With hybrid DFT (HSE06), we obtain for interstitial H near the HfSiO4/Si(001) interface (4.1 Å into the amorphous HfSiO4 from interface 2, the lower (001) face of Si against HfSiO4, bonded to 1 O at charge +1, bonded to 1 Hf + 1 Si at charge -1) (remark: one site in one model; shallow levels aren't counted; includes a wider rearrangement of the stack) a charge state stable for all Fermi levels in the Si band gap of 1 e.
With HISS, we obtain for H-decorated B_Si near the interface of SiO2 on Si(001), interface model 2 (z = 0.6 Å into amorphous SiO2, with z = 0 at interface 1) (remark: one site in one model; shallow levels aren't counted) a charge state stable for all Fermi levels in the Si band gap of 0.00 e.
Calculations on interstitial O near the HfO2/Si(001) interface (0.7 Å into the Si from interface 1, the upper (001) face of Si against HfO2, bonded to 2 Si at charge 0, bonded to 1 Hf + 2 Si at charge -2) with hybrid DFT (HSE06) (remark: one site in one model; shallow levels aren't counted) yield a charge state stable for all Fermi levels in the Si band gap of 0.00 e.
With TASK, we obtain for oxygen vacancy near the interface of silicon (001) with Si2N2O (1.9 Å from interface 1 in a-Si2N2O, coordinated by 2 Si) (remark: one site in one model; shallow levels aren't counted) a charge state stable for all Fermi levels in the Si band gap of 0.00 e.